Crystal  Symmetry  Functional  Result
Cu2In3Si6As9  P1  DFT-HSE06  theoretical direct gap Eg^dir 1.39 eV; density ρ 4.82 g/cm3; E_compound − E_competing phases 33 meV atom⁻¹
LiAlBr4  Cmcm  rev-vdW-DF2  heat of formation -1.29 eV atom⁻¹